{"compound": "MnAl2", "space_group": "P4/mmm, No. 123", "system": "(001) surface plane", "method": "r²SCAN", "surface energy [J/m2]": 1.19}
{"compound": "Ba2ZnSi2O7", "space_group": "C2/c", "system": "(110) surface", "method": "r²SCAN", "surface energy [J/m2]": 0.76}
{"compound": "rock-salt YAs", "space_group": "Fm-3m", "system": "(100) surface", "method": "r²SCAN", "surface energy [J/m2]": 0.74}
{"compound": "Sc2Ti3Si4", "space_group": "P21/c, No. 14", "system": "(110) surface plane", "method": "r²SCAN", "surface energy [J/m2]": 1.97}
{"compound": "Cs3P2", "space_group": "C2/c", "system": "(11-2) surface", "method": "r2SCAN+rVV10", "remark": "perhaps lowered by a distortion", "surface energy [J/m2]": 0.32}
{"compound": "Zn5SeS4", "space_group": "I-4", "system": "(100) surface", "method": "r2SCAN+rVV10", "surface energy [J/m2]": 0.85}
{"compound": "MgSb2O4", "space_group": "P42/mbc", "system": "(110) surface", "method": "r²SCAN", "surface energy [J/m2]": 0.35}
{"compound": "BaSi6ON8", "space_group": "Imm2, No. 44", "system": "(310) surface plane", "method": "r²SCAN", "surface energy [J/m2]": 2.17}
{"compound": "Sc4Ti3O12", "space_group": "P-1", "system": "(010) surface", "method": "r²SCAN", "surface energy [J/m2]": 1.09}
{"compound": "ordered W0.8125Mo0.1875", "space_group": "Amm2, No. 38", "system": "(111) surface plane", "method": "r²SCAN", "surface energy [J/m2]": 3.43}
{"compound": "SrAu2Se2", "space_group": "I41/amd, No. 141", "system": "(105) surface plane", "method": "r²SCAN", "remark": "perhaps lowered by a distortion", "surface energy [J/m2]": 0.41}
{"compound": "CdGaF5", "space_group": "C2/c", "system": "(10-2) surface", "method": "r²SCAN", "surface energy [J/m2]": 0.51}
{"compound": "Rh2CdGe", "space_group": "P4/mmm, No. 123", "system": "(102) surface plane", "method": "r²SCAN", "surface energy [J/m2]": 1.28}
{"compound": "SrMg12Zn23O36", "space_group": "Cm, No. 8", "system": "(001) surface plane", "method": "r²SCAN", "surface energy [J/m2]": 1.04}
{"compound": "Er3CuAl3Si2", "space_group": "P-62m", "system": "(21-30) surface", "method": "r²SCAN", "surface energy [J/m2]": 1.37}
{"compound": "Sc2SbTe", "space_group": "R-3m", "system": "(10-14) surface", "method": "r²SCAN", "surface energy [J/m2]": 0.49}